First-principles data

IrGe (1 0 0) surface [Pnma], 13.9 Å thick by HISS+SOC => electronic density of states near the Fermi level (within about 0.2 eV) 0.361 states/eV per atom
TaSn2 [P6422], (0001) surface, 14.8 Å film by r2SCAN-L => electronic density of states near the Fermi level (within about 0.2 eV) 0.796 states/eV per atom
VP<sub>4</sub> (0 0 1) surface [C2/c], 10.8 Å thick by r²SCAN => electronic density of states near the Fermi level (within about 0.2 eV) 0.419 states/eV per atom
Nb<sub>2</sub>WTiO<sub>8</sub> (1 0 0) surface [Cmmm], 6.8 Å thick by GGA-PBEsol => electronic density of states near the Fermi level (within about 0.2 eV) 0.501 states/eV per atom